DFT results

The band of the antisymmetric C-H stretch of CH3 bonded to Si (24 modes per cell) on SiO2(101) (α-cristobalite) terminated by 2.4 OH and 2.4 trimethylsilyloxy groups per nm² (1.6 nm² cell) was studied in rev-vdW-DF2 (remark: such values missed their lab check in r2SCAN+rVV10; one of several forms of this termination), where its intensity-weighted harmonic frequency ΣI_iω_i/ΣI_i equals 3019 1/cm.
Within rev-vdW-DF2, the band of the symmetric B-Cl stretch of Cl bonded to B (mixed with the motion of the slab's own bonds; Si-B stretch of B bonded to two Cl and Si; one mode per cell) at the reacting site after the step Si-H* + BCl3 → Si-BCl2* + HCl on (2×1)-reconstructed Si(100) surface with each dimer atom capped by a single H (1.2 nm² cell) (remark: the product may have lower forms; less sure, as it couples to atoms that were held) is found to have a harmonic normal-mode frequency of 431 1/cm.